Simulation summary

Q: What does MACE-MPA-0 (machine-learned potential) give for MgZnMo2P4 (P-3m1)?
A: The elastic constant C44 is 50.43 GPa, the Poisson's ratio (Hill average) is 0.289, the longitudinal speed of sound in a polycrystal is 5.260 km/s, the transverse speed of sound in a polycrystal is 2.867 km/s and the elastic Debye temperature is 380.6 K.

Q: What does PET-OMat-S (machine-learned potential) give for Ag4CuIn3 (P3m1, #156)?
A: The elastic constant C44 is 24.50 GPa and the Poisson's ratio (Hill average) is 0.390.

Q: What does PBEsol give for HgInPS (R3m, #160) (constrained to the HgInPSe lattice)?
A: The elastic constant C44 is 21.70 GPa, the Poisson's ratio (Hill average) is 0.274, the longitudinal speed of sound in a polycrystal is 3.683 km/s, the transverse speed of sound in a polycrystal is 2.056 km/s and the elastic Debye temperature is 227.2 K.

Task: estimate the PBEsol result for Cu4GeTe5 (R-3m, #166).
Answer: elastic constant C44 44.91 GPa, Poisson's ratio (Hill average) 0.332, longitudinal speed of sound in a polycrystal 3.943 km/s, transverse speed of sound in a polycrystal 1.979 km/s and elastic Debye temperature 241.1 K

Q: What does PET-OMat-S (machine-learned potential) give for Mg3La3NiPd2 (P-62m)?
A: The elastic constant C44 is 28.32 GPa, the Poisson's ratio (Hill average) is 0.349, the longitudinal speed of sound in a polycrystal is 3.712 km/s, the transverse speed of sound in a polycrystal is 1.786 km/s and the elastic Debye temperature is 208.3 K.

Task: estimate the PET-OMat-S (machine-learned potential) result for MnPt7Si2 (I4/mmm, #139).
Answer: elastic constant C44 72.00 GPa, Poisson's ratio (Hill average) 0.334, longitudinal speed of sound in a polycrystal 4.343 km/s, transverse speed of sound in a polycrystal 2.168 km/s and elastic Debye temperature 290.1 K

Q: What does MACE-MPA-0 (machine-learned potential) give for Sr4Hg5La (P4/mmm, #123)?
A: The elastic constant C44 is 19.84 GPa, the Poisson's ratio (Hill average) is 0.260, the longitudinal speed of sound in a polycrystal is 2.651 km/s, the transverse speed of sound in a polycrystal is 1.511 km/s and the elastic Debye temperature is 157.2 K.

Task: estimate the rev-vdW-DF2 result for Sn3SeTe2 (P-3m1, #164) (constrained to the Ge3SeTe2 lattice) (remark: doubtful: differences from other cells or methods may come from unequal k-meshes, smearings or other settings).
Answer: elastic constant C44 75.31 GPa

Task: estimate the PET-OMat-S (machine-learned potential) result for Nb2Mo3N5 (P-6m2, #187).
Answer: elastic constant C44 145.6 GPa, Poisson's ratio (Hill average) 0.286, longitudinal speed of sound in a polycrystal 8.019 km/s, transverse speed of sound in a polycrystal 4.393 km/s and elastic Debye temperature 665.2 K

Task: estimate the rev-vdW-DF2 result for ZnSb2Te (R3m, #160).
Answer: elastic constant C44 15.88 GPa and Poisson's ratio (Hill average) 0.283

Task: estimate the SevenNet-l3i5 (machine-learned potential) result for TaSiP (P4/nmm, #129).
Answer: elastic constant C44 100.8 GPa, Poisson's ratio (Hill average) 0.331, longitudinal speed of sound in a polycrystal 6.089 km/s, transverse speed of sound in a polycrystal 3.063 km/s and elastic Debye temperature 411.4 K

Q: What does SevenNet-0 (machine-learned potential) give for Mn3ZnGe2 (P6/mmm, #191)?
A: The elastic constant C44 is 51.93 GPa, the Poisson's ratio (Hill average) is 0.298, the longitudinal speed of sound in a polycrystal is 4.075 km/s, the transverse speed of sound in a polycrystal is 2.185 km/s and the elastic Debye temperature is 295.1 K.

Task: estimate the PET-OMat-S (machine-learned potential) result for In2Ga2Al3As7 (R3m, #160).
Answer: elastic constant C44 29.47 GPa, Poisson's ratio (Hill average) 0.261, Vickers hardness (empirical estimate) 5.005 GPa, longitudinal speed of sound in a polycrystal 4.735 km/s, transverse speed of sound in a polycrystal 2.692 km/s and elastic Debye temperature 303.6 K

Task: estimate the MACE-MPA-0 (machine-learned potential) result for VNb3Mo3Al (R3, #146).
Answer: elastic constant C44 95.59 GPa, Poisson's ratio (Hill average) 0.336, longitudinal speed of sound in a polycrystal 5.863 km/s, transverse speed of sound in a polycrystal 2.915 km/s and elastic Debye temperature 382.4 K

Q: What does HSE06 give for ScMnC2 (P4/nmm, #129) (remark: doubtful)?
A: The elastic constant C44 is 3.52 GPa, the Poisson's ratio (Hill average) is 0.349, the longitudinal speed of sound in a polycrystal is 5.948 km/s, the transverse speed of sound in a polycrystal is 2.867 km/s and the elastic Debye temperature is 427.8 K.

Q: What does MACE-MPA-0 (machine-learned potential) give for ZrNb2CrC4 (R3m, #160)?
A: The elastic constant C44 is 176.4 GPa, the Poisson's ratio (Hill average) is 0.269, the longitudinal speed of sound in a polycrystal is 8.294 km/s, the transverse speed of sound in a polycrystal is 4.665 km/s and the elastic Debye temperature is 694.7 K.